trigonal Zn2TiTe4 (zinc titanium telluride) in P3 by r2SCAN+rVV10 → mass per unit volume 5.69 g/cm^3, energy relative to the most stable decomposition products 70 meV per atom, cohesive energy 3.20 eV/atom, total density of states (TDOS) at EF 0.21 per eV per atom
trigonal BaNi4O8 (barium nickel oxide) in P-3m1 by r2SCAN+U → mass per unit volume 4.85 g/cm^3, energy relative to the most stable decomposition products 79 meV per atom